At the DD-PBE0 level, H_i defect in amorphous In-Ge oxide, cation ratio In:Ge = 5:1 (155-atom supercell, sample 2) (remark: a learned potential made the glass; the activation energy is too high, to judge by measurements on In-Ga-Zn oxides; corrected for the glass's own relaxation) shows a long-range migration barrier from the lowest-energy site, charge state +1 of 1.45 eV.
According to r2SCAN + Kubo-Greenwood on PBEsol geometries, boron atoms inserted at random interstitial positions in intermetallic Al3Sc (space group Pm-3m) (2.9 defects per 100 lattice sites, static lattice, directionally averaged) (remark: not checked against measurements) has a ρ_res of 25.4 μΩ·cm and a residual electrical resistivity normalized by defect concentration of 8.8 μΩ cm per % of sites.
At the RPBE//rev-vdW-DF2 level, adsorbed CH3CH2I on Mo(110) with preadsorbed CO at 10.7 per nm² (slab cell with a surface area of 1.12 nm²) (remark: the same calculation in rev-vdW-DF2 missed its lab check on clean surfaces) shows an adsorption energy E_ads (negative = bound) of 1.27 eV and a ΔE_ads relative to the clean surface (positive = weaker adsorption) of 1.83 eV.
According to HSE06 ΔSCF on r2SCAN+rVV10 geometries, an O atom (bonded to C and Al, and to Hf of the surface) of intact adsorbed AlMe2(OiPr) on fluorinated (-111) facet of m-HfO2 (θ_F = 18.3 nm⁻²) (areal coverage of 0.76 per square nanometer) (remark: its lab check passed, but had no case like this; the surface is metastable, as it has a lower form; a bond of the surface opens) has a binding energy E_b of the oxygen 1s level with respect to the vacuum level of the surface without adsorbates (calibrated to one measured line) of 539.32 eV and an O 1s binding energy shift relative to the substrate peak of 1.37 eV.